Simulation summary

Calculations on the initial uptake of RuO4 after the inhibitor hexafluoroacetylacetone (enol) (100 Pa; a full layer wherever it stays) on bare Ru(0001) vs. methylated amorphous SiO2 standing in for SiOCH, σ(Si-CH3) = 2.8 nm⁻², σ(OH) = 1.4 nm⁻² (precursor at 10 Pa) with transition-state theory on rev-vdW-DF2//r2SCAN+rVV10 (no better than guessing on published processes) (remark: this method missed its lab check on sticking probabilities; first steps on ideal surfaces, not a film's selectivity; one patch of a glass that a learned potential made; the slab may have a lower form; this approach missed its lab check on selectivity; uptake on Ru(0001) is rough; uptake on SiOCH may be too low) yield an orders of magnitude by which uptake on Ru(0001) is faster than on SiOCH at 150 °C of 4.3, an orders of magnitude by which uptake on Ru(0001) is faster than on SiOCH at 250 °C of 3.6 and an orders of magnitude by which uptake on Ru(0001) is faster than on SiOCH at 350 °C of 3.1.